InPt$_5$ [No. 65], $\mathrm{O_{i}}$; BEEF-vdW; O binding energy (one added atom) -1.12 eV; effective volume of one added oxygen atom 13.6 Å3; ΔM$_{tot}$ of the cell on adding one O atom 0.00 μB
Cu$_4$UThSi$_4$ [No. 123], $\mathrm{O_{i}}$; r²SCAN (remark: with the framework broken); O binding energy (one added atom) 2.11 eV
Ir$_2$Ti$_2$Sm [No. 139], $\mathrm{O_{i}}$; r²SCAN (remark: 4f moments left out); O binding energy (one added atom) 3.46 eV; effective volume of one added oxygen atom 3.9 Å3; ΔM$_{tot}$ of the cell on adding one O atom 0.00 μB
Ga$_2$Zr$_5$C$_3$ [No. 166], $\mathrm{O_{i}}$; r²SCAN (remark: with the framework broken); O binding energy (one added atom) 3.82 eV
Co$_4$Gd$_8$Ba$_5$O$_{21}$ [No. 87], $\mathrm{O_{i}}$; r2SCAN+U; O binding energy (one added atom) -0.23 eV; effective volume of one added oxygen atom 4.9 Å3; ΔM$_{tot}$ of the cell on adding one O atom 2 μB; magnitude of the volume change on inserting one O atom 4.89 Å3
ilmenite-type TiMnO$_3$, $\mathrm{O_{i}}$; r2SCAN+U; O binding energy (one added atom) -1.52 eV; effective volume of one added oxygen atom 6.7 Å3; ΔM$_{tot}$ of the cell on adding one O atom 0.00 μB; magnitude of the volume change on inserting one O atom 6.74 Å3
Zr$_4$MgN$_5$ [No. 87], $\mathrm{O_{i}}$; r²SCAN; O binding energy (one added atom) 0.58 eV; effective volume of one added oxygen atom 11.9 Å3; ΔM$_{tot}$ of the cell on adding one O atom 0.00 μB
cubic Al$_3$Ti, $\mathrm{O_{i}}$; r²SCAN; O binding energy (one added atom) 2.88 eV; effective volume of one added oxygen atom 11.9 Å3; ΔM$_{tot}$ of the cell on adding one O atom 0.00 μB
Ni7Si3 [C2/m], interstitial O; r²SCAN; O binding energy (one added atom) 0.03 eV; effective volume of one added oxygen atom 9.5 Å3; ΔM$_{tot}$ of the cell on adding one O atom 0.00 μB
Hf$_3$MgN [No. 63], $\mathrm{O_{i}}$; r²SCAN; O binding energy (one added atom) 5.23 eV; effective volume of one added oxygen atom 0.2 Å3; ΔM$_{tot}$ of the cell on adding one O atom 0.00 μB
PtO [No. 131], $\mathrm{O_{i}}$; r²SCAN (remark: with the framework broken); O binding energy (one added atom) -1.58 eV
ordered In$_{0.5}$Ga$_{0.5}$N [No. 26], $\mathrm{O_{i}}$; r²SCAN; O binding energy (one added atom) -0.42 eV; effective volume of one added oxygen atom 9.4 Å3; ΔM$_{tot}$ of the cell on adding one O atom 0.00 μB
MnAl2O4 spinel [Fd-3m], interstitial O; r2SCAN+U; O binding energy (one added atom) -1.35 eV; effective volume of one added oxygen atom 1.9 Å3; ΔM$_{tot}$ of the cell on adding one O atom 0.00 μB
Hf$_4$ScN$_5$ [No. 166], $\mathrm{O_{i}}$; PBEsol; O binding energy (one added atom) 0.47 eV; effective volume of one added oxygen atom 11.6 Å3; ΔM$_{tot}$ of the cell on adding one O atom 0.00 μB
Zr5CuSb3 [P63/mcm], interstitial O; r²SCAN; O binding energy (one added atom) 2.69 eV; effective volume of one added oxygen atom 9.2 Å3; ΔM$_{tot}$ of the cell on adding one O atom 0.00 μB
alpha-V$_2$Sr$_2$O$_7$ [No. 2], $\mathrm{O_{i}}$; r²SCAN; O binding energy (one added atom) -0.72 eV; effective volume of one added oxygen atom 6.2 Å3; ΔM$_{tot}$ of the cell on adding one O atom 0.00 μB